Ti₂La₃N₃O₄ (I4̄m2), (001) in-plane biaxial strain of -3% / CHGNet 0.3.0 (machine-learned potential) / energy difference ΔE with respect to the unstrained lattice 18.06 meV per atom / ⟨σ_∥⟩ (tension positive) -7.188 GPa
BiAsSTe₂, 2D sheet / HSE06@PBE (remark: doubtful) / EA 4.04 eV
Zr₃HfSi₈ (Amm2) / PET-OMAD-S (machine-learned potential) / lowest zone-center optical phonon frequency (negative if imaginary) 136.0 cm-1
Zr₃HfS₈ (P4̄m2) / revPBE / hole effective mass (harmonic mean over directions) 0.415 mₑ